Computed values

According to PBEsol, O_N (site 2 of 2) in beta-Si3N4 (space group P6_3/m, no. 176) (1 in 16) has a length of lattice vector a of 7.649 Å, a c of 2.924 Å, a mean dopant–neighbour distance over the 3 closest atoms of 1.813 Å and a relative change in mean atomic volume of 0.962 %. At the PBEsol level, As_S (next to 4 Cd and 2 Sn) in Cd3SnS4 (space group Cmmm, no. 65) (12.5% As) shows a length of lattice vector a of 7.744 Å, a unit-cell parameter b of 10.91 Å, a c of 3.884 Å, a mean dopant–neighbour distance over the 6 closest atoms of 2.727 Å and a relative change in mean atomic volume of 0.050 %. According to PBEsol, InGa2P3 (space group Imm2, no. 44) has a length of lattice vector a of 3.938 Å, a unit-cell parameter b of 11.83 Å, a c of 5.592 Å, a density ρ of 4.425 g/cm^3, an average nearest-neighbor distance ⟨d_NN⟩ of 2.381 Å and a shortest interatomic contact of 2.353 Å. According to PBE+D3(BJ), Hf2ZrSe6 (space group R-3, no. 148) has a length of lattice vector a of 6.449 Å and a c of 18.21 Å. According to PBEsol, W_Ta in TiTaSi4 (space group C2, no. 5) (1 in 5) has a length of lattice vector a of 3.520 Å, a unit-cell parameter b of 13.58 Å, a c of 3.564 Å, a mean dopant–neighbour distance over the 10 closest atoms of 2.679 Å and a relative change in mean atomic volume of -0.504 %. At the r²SCAN level, Se_Te in vacancy-ordered double perovskite Cs2TeI6 (1 in 4) shows a length of lattice vector a of 11.84 Å, a mean dopant–neighbour distance over the 6 closest atoms of 2.832 Å and a relative change in mean atomic volume of -1.397 %. At the PBE level, Mo6PtAl (space group Pm-3) shows a length of lattice vector a of 4.984 Å. According to PBEsol, Cu_Si in HfCoNiSi2 (space group I-4m2, no. 119) (1 in 10) has a length of lattice vector a of 3.676 Å, a c of 9.688 Å, a mean dopant–neighbour distance over the 5 closest atoms of 2.315 Å and a relative change in mean atomic volume of -0.188 %.